Calculated properties

LDA run on ZrMoS4 (Pm), +3% biaxial strain in the (001) plane finished: volume = 19.0 Å³ per atom